DFT results

Q: What does GW (G₀W₀@r2SCAN) give for SnHf₃O₈ (#3)?
A: The calculated max. energy gap near E_F is 5.764 eV and the calculated E_LUMO − E_HOMO is 5.764 eV.

Task: estimate the r²SCAN result for Ag5Cu (Amm2).
Answer: average volume per atom 16 Å³/atom

Q: What does GGA-PBEsol give for ordered Sr₀.₈Ca₀.₂Te(110) surface (#139) (9.8 Å thick film)?
A: The electron affinity χ is 2.8 eV.

Q: What does HSE give for RhCaN(110) surface (#123) (12.6 Å thick film) (remark: doubtful)?
A: The work function is 3.5 eV.

Q: What does OFR2 give for a neutral vacant aluminum site (13-fold site) in Al₆Zn₂Rh (#157) (27 atoms/cell)?
A: The DOS within ~0.4 eV of E_F is 0.355 states/eV per atom.

Task: estimate the HSE result for ordered InP₀.₅Sb₀.₅(10-10) surface (#164) (6.9 Å thick film).
Answer: calculated E_gap 0.0 eV

Q: What does BEEF-vdW give for La2YSc (R3m)?
A: The DOS within ~0.2 eV of E_F is 1.603 states/eV per atom and the mean Fermi speed is 2.054 10⁵ m/s.

Task: estimate the rVV10 result for Mg substituting for Ni in O1-NiO2 (P-3m1) (1 in 9).
Answer: net magnetic moment of the simulation cell (spin only) 2 μ_B and largest atomic spin magnetic moment 0.217 μ_B